Simulation summary

When pseudomorphic Ag on Ti(0001) is calculated with r²SCAN+rVV10 (remark: this method missed its lab check on wetting; the slab's magnetism may be an artefact), the formation energy per atom of monolayer 1 relative to the unstrained bulk metal (negative = wetting) is -0.36 eV, the per-atom energy of added monolayer 2 with the unstrained bulk metal as zero is -0.03 eV, the per-atom energy of added monolayer 3 with the unstrained bulk metal as zero is 0.06 eV, the surface energy change Δγ at 1 ML, with the film metal referenced to its bulk is -0.79 J m-2, the Eb(1 ML) = (E_slab + N E_atom − EML/slab)/N is 3.54 eV and the E_buried − E_overlayer per film atom, for the first monolayer under the top substrate layer is 0.86 eV.
We ran PBEsol on pseudomorphic V on Fe(110) (remark: the same calculation in r2SCAN+rVV10 missed its lab check on wetting) and found that its formation energy per atom of monolayer 1 relative to the unstrained bulk metal (negative = wetting) is -0.03 eV, its per-atom energy of added monolayer 2 with the unstrained bulk metal as zero is -0.12 eV, its per-atom energy of added monolayer 3 with the unstrained bulk metal as zero is 0.05 eV, its surface energy change Δγ at 1 ML, with the film metal referenced to its bulk is -0.10 J m-2 and its E_buried − E_overlayer per film atom, for the first monolayer under the top substrate layer is -0.24 eV.
When pseudomorphic Rh/Ti(0001) is calculated with r²SCAN+rVV10 (remark: this method missed its lab check on wetting; the slab's magnetism may be an artefact), the formation energy per atom of monolayer 1 relative to the unstrained bulk metal (negative = wetting) is -0.99 eV, the per-atom energy of added monolayer 2 with the unstrained bulk metal as zero is 0.85 eV, the per-atom energy of added monolayer 3 with the unstrained bulk metal as zero is 0.16 eV, the surface energy change Δγ at 1 ML, with the film metal referenced to its bulk is -2.14 J m-2, the Eb(1 ML) = (E_slab + N E_atom − EML/slab)/N is 6.78 eV and the E_buried − E_overlayer per film atom, for the first monolayer under the top substrate layer is 0.08 eV.
When pseudomorphic Cu/Pd(111) is calculated with RPBE (remark: the same calculation in r2SCAN+rVV10 missed its lab check on wetting; the program warned about an electronic state; the slab's magnetism may be an artefact), the formation energy per atom of monolayer 1 relative to the unstrained bulk metal (negative = wetting) is -0.02 eV, the per-atom energy of added monolayer 2 with the unstrained bulk metal as zero is 0.03 eV, the per-atom energy of added monolayer 3 with the unstrained bulk metal as zero is 0.10 eV, the surface energy change Δγ at 1 ML, with the film metal referenced to its bulk is -0.04 J m-2, the Eb(1 ML) = (E_slab + N E_atom − EML/slab)/N is 3.05 eV and the E_buried − E_overlayer per film atom, for the first monolayer under the top substrate layer is -0.23 eV.
We ran RPBE on pseudomorphic Mo on bare cubic TaN(100) (remark: the same calculation in r2SCAN+rVV10 missed its lab check on wetting; depends on the slab's thickness, as the crystal is unstable; a soft, vacancy-free slab, unlike the real crystal; the slab's layers can slide, which moves energies by 0.2 eV) and found that its formation energy per atom of monolayer 1 relative to the unstrained bulk metal (negative = wetting) is 1.23 eV, its surface energy change Δγ at 1 ML, with the film metal referenced to its bulk is 2.05 J m-2 and its Eb(1 ML) = (E_slab + N E_atom − EML/slab)/N is 4.42 eV.
When pseudomorphic W/Pd(110) is calculated with RPBE (remark: the same calculation in r2SCAN+rVV10 missed its lab check on wetting; the program warned about an electronic state; the slab's magnetism may be an artefact), the formation energy per atom of monolayer 1 relative to the unstrained bulk metal (negative = wetting) is 1.31 eV, the per-atom energy of added monolayer 2 with the unstrained bulk metal as zero is 0.21 eV, the per-atom energy of added monolayer 3 with the unstrained bulk metal as zero is 0.39 eV, the surface energy change Δγ at 1 ML, with the film metal referenced to its bulk is 1.88 J m-2 and the Eb(1 ML) = (E_slab + N E_atom − EML/slab)/N is 6.34 eV.
We ran rev-vdW-DF2 on pseudomorphic Cu/W(100) (remark: the same calculation in r2SCAN+rVV10 missed its lab check on wetting) and found that its formation energy per atom of monolayer 1 relative to the unstrained bulk metal (negative = wetting) is -0.52 eV, its per-atom energy of added monolayer 2 with the unstrained bulk metal as zero is -0.23 eV, its per-atom energy of added monolayer 3 with the unstrained bulk metal as zero is 0.19 eV, its surface energy change Δγ at 1 ML, with the film metal referenced to its bulk is -0.83 J m-2, its Eb(1 ML) = (E_slab + N E_atom − EML/slab)/N is 4.12 eV and its E_buried − E_overlayer per film atom, for the first monolayer under the top substrate layer is 1.60 eV.
When an epitaxial Pb film lattice-matched in plane to the bare ZrN(100) substrate is calculated with RPBE (remark: the same calculation in r2SCAN+rVV10 missed its lab check on wetting), the formation energy per atom of monolayer 1 relative to the unstrained bulk metal (negative = wetting) is 0.16 eV, the per-atom energy of added monolayer 2 with the unstrained bulk metal as zero is 0.06 eV, the surface energy change Δγ at 1 ML, with the film metal referenced to its bulk is 0.25 J m-2 and the Eb(1 ML) = (E_slab + N E_atom − EML/slab)/N is 2.34 eV.
We ran PBEsol on pseudomorphic Co/Ag(110) (remark: the same calculation in r2SCAN+rVV10 missed its lab check on wetting) and found that its formation energy per atom of monolayer 1 relative to the unstrained bulk metal (negative = wetting) is 1.81 eV, its surface energy change Δγ at 1 ML, with the film metal referenced to its bulk is 2.50 J m-2, its Eb(1 ML) = (E_slab + N E_atom − EML/slab)/N is 4.01 eV and its E_buried − E_overlayer per film atom, for the first monolayer under the top substrate layer is -0.25 eV.
We ran PBEsol on pseudomorphic Cu on bare Ta-terminated theta-TaN(0001) (remark: the same calculation in r2SCAN+rVV10 missed its lab check on wetting) and found that its formation energy per atom of monolayer 1 relative to the unstrained bulk metal (negative = wetting) is -0.31 eV, its per-atom energy of added monolayer 2 with the unstrained bulk metal as zero is 0.14 eV, its per-atom energy of added monolayer 3 with the unstrained bulk metal as zero is 0.35 eV, its surface energy change Δγ at 1 ML, with the film metal referenced to its bulk is -0.67 J m-2 and its Eb(1 ML) = (E_slab + N E_atom − EML/slab)/N is 4.39 eV.
We ran PBEsol on pseudomorphic Mo on Pd(111) (remark: the same calculation in r2SCAN+rVV10 missed its lab check on wetting) and found that its formation energy per atom of monolayer 1 relative to the unstrained bulk metal (negative = wetting) is 0.50 eV, its per-atom energy of added monolayer 2 with the unstrained bulk metal as zero is 0.24 eV, its per-atom energy of added monolayer 3 with the unstrained bulk metal as zero is 0.34 eV, its surface energy change Δγ at 1 ML, with the film metal referenced to its bulk is 1.22 J m-2, its Eb(1 ML) = (E_slab + N E_atom − EML/slab)/N is 6.62 eV and its E_buried − E_overlayer per film atom, for the first monolayer under the top substrate layer is -0.86 eV.
We ran r²SCAN+rVV10 on an epitaxial Rh film lattice-matched in plane to the bare TiC(100) substrate (remark: this method missed its lab check on wetting) and found that its formation energy per atom of monolayer 1 relative to the unstrained bulk metal (negative = wetting) is 0.53 eV, its per-atom energy of added monolayer 2 with the unstrained bulk metal as zero is 0.28 eV, its per-atom energy of added monolayer 3 with the unstrained bulk metal as zero is 0.23 eV, its surface energy change Δγ at 1 ML, with the film metal referenced to its bulk is 0.92 J m-2 and its Eb(1 ML) = (E_slab + N E_atom − EML/slab)/N is 5.25 eV.
When pseudomorphic Zn/Ir(100) is calculated with PBEsol (remark: the same calculation in r2SCAN+rVV10 missed its lab check on wetting), the formation energy per atom of monolayer 1 relative to the unstrained bulk metal (negative = wetting) is -1.10 eV, the per-atom energy of added monolayer 2 with the unstrained bulk metal as zero is 0.05 eV, the per-atom energy of added monolayer 3 with the unstrained bulk metal as zero is 0.02 eV, the surface energy change Δγ at 1 ML, with the film metal referenced to its bulk is -2.40 J m-2, the Eb(1 ML) = (E_slab + N E_atom − EML/slab)/N is 2.68 eV and the E_buried − E_overlayer per film atom, for the first monolayer under the top substrate layer is 1.11 eV.
When pseudomorphic Fe/Cu(110) is calculated with r²SCAN+rVV10 (remark: this method missed its lab check on wetting), the formation energy per atom of monolayer 1 relative to the unstrained bulk metal (negative = wetting) is 0.74 eV, the per-atom energy of added monolayer 2 with the unstrained bulk metal as zero is -0.08 eV, the per-atom energy of added monolayer 3 with the unstrained bulk metal as zero is 0.10 eV, the surface energy change Δγ at 1 ML, with the film metal referenced to its bulk is 1.33 J m-2, the Eb(1 ML) = (E_slab + N E_atom − EML/slab)/N is 4.14 eV and the E_buried − E_overlayer per film atom, for the first monolayer under the top substrate layer is -0.21 eV.
When a coherent V film on TiN(111) whose next N plane is entirely O is calculated with r²SCAN+rVV10 (remark: this method missed its lab check on wetting; an idealized termination), the formation energy per atom of monolayer 1 relative to the unstrained bulk metal (negative = wetting) is 1.32 eV, the per-atom energy of added monolayer 2 with the unstrained bulk metal as zero is -0.17 eV, the per-atom energy of added monolayer 3 with the unstrained bulk metal as zero is 0.38 eV, the surface energy change Δγ at 1 ML, with the film metal referenced to its bulk is 2.73 J m-2 and the Eb(1 ML) = (E_slab + N E_atom − EML/slab)/N is 3.60 eV.
When pseudomorphic Re/Mo(110) is calculated with PBEsol (remark: the same calculation in r2SCAN+rVV10 missed its lab check on wetting), the formation energy per atom of monolayer 1 relative to the unstrained bulk metal (negative = wetting) is 0.22 eV, the per-atom energy of added monolayer 2 with the unstrained bulk metal as zero is 0.21 eV, the per-atom energy of added monolayer 3 with the unstrained bulk metal as zero is 0.22 eV, the surface energy change Δγ at 1 ML, with the film metal referenced to its bulk is 0.51 J m-2, the Eb(1 ML) = (E_slab + N E_atom − EML/slab)/N is 8.57 eV and the E_buried − E_overlayer per film atom, for the first monolayer under the top substrate layer is 0.08 eV.